Calculated properties

At the PET-OMAD-S+D3(BJ) (machine-learned potential) level, Ga₆Se₅S (No. 156) (uniaxial [11̄00] strain of +2.4%, laterally clamped) shows an energy relative to the unstrained cell of 3.967 meV/atom and a uniaxial stress, positive in tension of 2.286 GPa.

At the HSE level, AgCs₃Te (No. 176) (uniaxial strain ∥ [0001]: -1%) shows an energy relative to the unstrained cell of 0.380 meV/atom and a uniaxial stress, positive in tension of -0.246 GPa.

According to GGA-PBEsol, cristobalite-type aluminum phosphate (No. 82) (uniaxial strain ∥ [100]: +1.5%) has an energy relative to the unstrained cell of 0.144 meV/atom and a uniaxial stress, positive in tension of 0.692 GPa.

At the GGA-PBEsol level, Zn₂Hg₂CdSe₅ (No. 160) (biaxially strained by +1.2% in the (0001) plane) shows an energy relative to the unstrained cell of 2.077 meV/atom and a mean in-plane stress, positive in tension of 1.058 GPa.

According to r²SCAN, AlGaP₂ (No. 160) (biaxially strained by -0.75% in the (0001) plane) has an energy relative to the unstrained cell of 1.560 meV/atom and a mean in-plane stress, positive in tension of -1.587 GPa.

According to rVV10, α-GeSe (Pnma) (+0.5% uniaxial strain along [010]) has an energy relative to the unstrained cell of 0.083 meV/atom and a uniaxial stress, positive in tension of 0.213 GPa.

At the vdW-DF2 level, In₂Ca₂S₅ (No. 164) (under biaxial strain of +1.6% in the (0001) plane, other dimensions fixed) shows an energy relative to the unstrained cell of 3.867 meV/atom and a mean in-plane stress, positive in tension of 1.455 GPa.

At the PET-OMat-S (machine-learned potential) level, Sc₂S (No. 129) (under biaxial strain of +1.5% in the (100) plane, other dimensions fixed) shows an energy relative to the unstrained cell of 4.218 meV/atom and a mean in-plane stress, positive in tension of 2.129 GPa.

According to PET-MAD-S 1.6 (machine-learned potential), gallium nitride (No. 160) (biaxially strained by +0.8% in the (0001) plane) has an energy relative to the unstrained cell of 1.894 meV/atom and a mean in-plane stress, positive in tension of 3.371 GPa.

At the MACE-MPA-0 (machine-learned potential) level, CuBa₂O₃ (No. 71) (biaxially strained by +0.75% in the (001) plane) shows an energy relative to the unstrained cell of 0.797 meV/atom and a mean in-plane stress, positive in tension of 0.957 GPa.

At the SOGGA level, monoclinic Y2O3 (C2/m) (+3.38% shear strain between [100] and [010]) shows an energy relative to the unstrained cell of 4.644 meV/atom and a shear stress of 3.283 GPa.

At the GFN1-xTB (tight binding) level, 27R-silicon carbide (uniaxial strain ∥ [0001]: -1%) shows an energy relative to the unstrained cell of 1.527 meV/atom and a uniaxial stress, positive in tension of -4.342 GPa.